According to r2SCAN shifted to the HSE06 gap, Sm<sub>5</sub>Nb<sub>2</sub>O<sub>12</sub> (C2/m) has a zero-frequency electronic refractive index of 2.18, an electronic dielectric constant of 4.75, a 589 nm refractive index of 1.75, a birefringence Δn at long wavelengths of 0.285, a birefringence Δn at 589 nm of 0.801 and an energy at which direct absorption first reaches 1 per micrometre of 1.81 eV.
At the DFT (r2SCAN) level, Au<sub>2</sub>InGa<sub>2</sub> (P6<sub>3</sub>/mmc) shows a mean atomic volume of 20.2 Å3/atom.
According to hybrid DFT (HSE06), Ba3Fe2WO9 (P-3m1) has a calculated min. direct gap of 3.79 eV and a calculated band gap with SOC of 3.65 eV.
At the DFT (r2SCAN) level, Lu<sub>2</sub>FeS<sub>4</sub> (Fd-3m) shows a largest sphere-integrated spin magnetic moment of 3.39 μB.